ordered ZnSe0.25S0.75 (space group P-43m, no. 215), I_Se defect, an ordered alloy; r²SCAN with HSE06 band edges + a hydrogenic model with r²SCAN's band mass (remark: the host's gap may be too narrow; this method missed its lab check); transition level ε(+1/0) measured from the VBM 3.00 eV; transition level ε(+1/0) measured down from the CBM 0.03 eV
baddeleyite (zirconia), vanadium at the Zr position, net spin 2 μB at charge -1 and 3 μB at charge -2; HSE; transition level ε(-1/-2) measured from the VBM 4.48 eV; transition level ε(-1/-2) measured down from the CBM 0.81 eV
zinc-blende ZnSe (space group F-43m), N on Se's site next to a vacancy of Se, in its lowest form at each charge; r²SCAN (remark: not checked against measurements); transition level ε(+1/-1) measured from the VBM 1.32 eV; rate of change with pressure of ET − EV for the (+1/-1) level -139 meV/GPa; pressure derivative of the (+1/-1) level depth below the conduction-band minimum 205 meV/GPa
cubic boron arsenide, Li_B defect; G0W0 from r²SCAN + r²SCAN relaxation energies (remark: not converged with the cell's size; not checked against measurements); transition level ε(0/-1) measured from the VBM 0.56 eV; transition level ε(-1/-2) measured from the VBM 0.99 eV
diamond cubic silicon, Se_Si–In_Si center, in its lowest form at each charge; HSE; transition level ε(+1/0) measured from the VBM 0.93 eV; rate of change with pressure of ET − EV for the (+1/0) level -5 meV/GPa; pressure derivative of the (+1/0) level depth below the conduction-band minimum -13 meV/GPa
monoclinic gallium oxide, H_i–Li_Ga center, on the Ga site with 4 O neighbours at a mean 1.84 Å, net spin 2 μB at charge +1 and 1 μB at charge 0; r²SCAN (remark: this method missed its lab check); transition level ε(+1/0) measured from the VBM 0.33 eV; transition level ε(+1/0) measured down from the CBM 2.69 eV
zeta-niobium pentoxide, Co_Nb defect; HSE (remark: less sure for a partly filled d or f shell; a charge may not be stable; the host's gap is unsure; this method missed its lab check); transition level ε(+4/+3) measured from the VBM 0.45 eV; transition level ε(+4/+3) measured down from the CBM 3.63 eV
CuAu-ordered Ga0.5Al0.5As (space group P-4m2, no. 115), vanadium at the Ga position, an ordered alloy; HSE (remark: less sure for a partly filled d or f shell; this method missed its lab check); transition level ε(0/-1) measured from the VBM 1.42 eV; transition level ε(0/-1) measured down from the CBM 0.42 eV
ordered Mg0.5Zn0.5O (space group Pmc21, no. 26), N_O defect, an ordered alloy, on the 2a site with 2 Mg + 2 Zn neighbours at a mean 1.98 Å; r²SCAN with HSE06 band edges (remark: the host's gap may be too narrow; this method missed its lab check); transition level ε(+1/0) measured from the VBM 0.98 eV; transition level ε(+1/0) measured down from the CBM 2.88 eV; transition level ε(0/-1) measured from the VBM 2.42 eV; transition level ε(0/-1) measured down from the CBM 1.44 eV
zinc-blende ZnTe, H_i–Va_Zn center, in its lowest form at each charge; DD-r²SCAN (remark: not checked against measurements); transition level ε(0/-1) measured from the VBM 0.23 eV; rate of change with pressure of ET − EV for the (0/-1) level -13 meV/GPa; pressure derivative of the (0/-1) level depth below the conduction-band minimum 118 meV/GPa
Al7BN8 (space group Cm, no. 8), Mo_i defect, an ordered alloy; HSE (remark: a lower state may be missing; less sure for a partly filled d or f shell; the carriers may be the host's own; a charge may not be stable; the host's gap may be too narrow; this method missed its lab check); transition level ε(-1/-2) measured from the VBM 4.51 eV; transition level ε(-1/-2) measured down from the CBM 0.54 eV
Cr-for-W substitution in a suspended 2H Janus WSSe monolayer; HSE (remark: such values missed their lab check); transition level ε(+1/0) measured from the VBM -0.14 eV; transition level ε(+1/0) measured down from the CBM 2.38 eV; position of the +1/0 defect transition level relative to E_vac -5.95 eV; transition level ε(0/-1) measured from the VBM 1.67 eV; transition level ε(0/-1) measured down from the CBM 0.57 eV; position of the 0/-1 defect transition level relative to E_vac -4.15 eV